Pd2NiTe2 (space group Ibam), (010) surface, 16.9 Å film / DFT (r2SCAN) / surface formation energy 0.2 J/m²
(100)-oriented tetragonal MnFeAl2 surface (space group I-4m2), 7.2 Å thin film / MACE-MPA-0 (machine-learned potential) / surface formation energy 1.9 J/m²
(110)-oriented monoclinic aluminium niobate surface (space group C2/m), 7.2 Å thin film / hybrid DFT (HSE06) / surface formation energy 0.8 J/m²
(001)-oriented monoclinic V4Rh surface (space group C2/m), 15.7 Å thin film / HISS (remark: doubtful: it includes the strain energy of another functional's geometry) / surface formation energy 3.0 J/m²
ScVO4 (space group P2/c), (010) surface, 10.4 Å film / PET-OMat-S (machine-learned potential) / surface formation energy 0.4 J/m²
Sr2GdO4 (space group Pbam), (010) surface, 15.1 Å film / MACE-MPA-0 (machine-learned potential) / surface formation energy 0.8 J/m²
(11-20)-oriented rhombohedral Y4CuZn2Ga surface (space group R-3m), 4.9 Å thin film / DFT (LDA) (remark: doubtful: it includes the strain energy of another functional's geometry) / surface formation energy 1.3 J/m²
In3Al2PSb4 (space group R3m), (11-20) surface, 8.8 Å film / DFT (r2SCAN) / surface formation energy 0.5 J/m²
Mg2In3 (space group R-3m), (0001) surface, 12.2 Å film / DFT (LDA) (remark: doubtful: it includes the strain energy of another functional's geometry) / surface formation energy 0.7 J/m²
(11-20)-oriented trigonal ordered In0.5Ga0.5P0.75As0.25 surface (space group P3m1), 8.0 Å thin film / PET-OMAD-S (machine-learned potential) / surface formation energy 0.6 J/m²
(100)-oriented tetragonal Ti2Co surface (space group I4/mcm), 8.7 Å thin film / hybrid DFT (HSE06) (remark: doubtful: it includes the strain energy of another functional's geometry) / surface formation energy 2.3 J/m²
(100)-oriented tetragonal RbK2PtO4 surface (space group I-4m2), 15.8 Å thin film / DFT-PBEsol / surface formation energy 0.5 J/m²
(010)-oriented orthorhombic ScZrGe4 surface (space group Amm2), 3.8 Å thin film / PET-MAD-S 1.6 (machine-learned potential) / surface formation energy 1.4 J/m²
(110)-oriented tetragonal AgCu2Zn3 surface (space group P4/mmm), 4.0 Å thin film / DFT (r2SCAN) / surface formation energy 1.2 J/m²
NbGeAs (space group P4/nmm), (100) surface, 10.7 Å film / r2SCAN+D3(BJ) / surface formation energy 2.0 J/m²
K2PdTe2 (space group Immm), (100) surface, 12.0 Å film / hybrid DFT (HSE06) (remark: doubtful: it includes the strain energy of another functional's geometry) / surface formation energy 0.6 J/m²
(100)-oriented monoclinic Sc2Te surface (space group C2/m), 22.5 Å thin film / HSE12s (remark: doubtful: it includes the strain energy of another functional's geometry) / surface formation energy 0.6 J/m²
(11-20)-oriented trigonal Ag3Cu2Al3 surface (space group P3m1), 7.1 Å thin film / DFT (LDA) (remark: doubtful: it includes the strain energy of another functional's geometry) / surface formation energy 1.4 J/m²
(11-20)-oriented trigonal BaVAsO6 surface (space group P312), 7.5 Å thin film / SevenNet-0 (machine-learned potential) / surface formation energy 0.4 J/m²
(100)-oriented tetragonal LaRh2Si2 surface (space group I4/mmm), 8.2 Å thin film / hybrid DFT (HSE06) (remark: doubtful: it includes the strain energy of another functional's geometry) / surface formation energy 1.7 J/m²
ZrPtSi (space group P63mc), (10-10) surface, 7.3 Å film / DFT-PBEsol / surface formation energy 2.3 J/m²
(100)-oriented tetragonal NaMgSb surface (space group P4/nmm), 11.5 Å thin film / DFT-PBEsol / surface formation energy 0.5 J/m²
(001)-oriented tetragonal Ag3Cu surface (space group P4/nmm), 15.3 Å thin film / DFT-PBEsol / surface formation energy 1.1 J/m²
Sr2Ni3 (space group P-3m1), (11-20) surface, 8.1 Å film / r2SCAN+rVV10 (remark: doubtful: it includes the strain energy of another functional's geometry) / surface formation energy 1.1 J/m²